Calculated properties

cubic perovskite KMnF₃ in Pm3̄m, magnetic moments reversed on every other (111) plane | PBEsol | density: 3.484 g/cm³ | mean distance to the nearest neighbour: 2.252 Å; vs measured: KMnF3 (perovskite, Pm-3m): density 3.42 g/cm³
Si₈C₇Ge in Pm, +2% biaxial strain parallel to (100) | PBEsol | density of states within about 0.4 eV of the Fermi level: 0.080 states/eV per atom | mean in-plane stress, positive in tension: 7.397 GPa
MgCdTe2 in P3m1, +3% uniaxial strain along [11-20], other dimensions held | PBE0@PBE | calculated band gap: 2.76 eV
19H-SiC, -1.2% biaxial strain parallel to (0001) | HSE06@PBE | calculated band gap: 2.86 eV; vs measured: unstrained SiC (α (hexagonal), P63mc): band gap 3.0 eV
Cd₃ZnSe₂Te₂ in Cm, -3% strain applied along the [001] axis | PBE | hole mass (harmonic mean over directions): 0.149 m_e | energy relative to the unstrained cell: 3.927 meV/atom | uniaxial stress, positive in tension: -1.262 GPa
L12 PdFe₃ | PBEsol (remark: without LO-TO splitting) | highest zone-center phonon: 291 cm⁻¹
ScZnAlO₄ in R3m, -3.6% biaxial strain parallel to (0001) | r2SCAN | volume: 10.3 Å³ per atom
LiOsO₃ in R3̄c, -1.5% biaxial strain parallel to (0001) | PBE | volume: 10.0 Å³ per atom